Calculated properties

Q: What does r2SCAN meta-GGA give for a BiNiLa(110) slab (F4̄3m) (9.4 Å thin film)?
A: The mean nearest-neighbour distance is 2.627 angstrom, the distance between the top and bottom atomic planes of the slab is 7.302 angstrom and the minimum interatomic distance is 2.519 angstrom.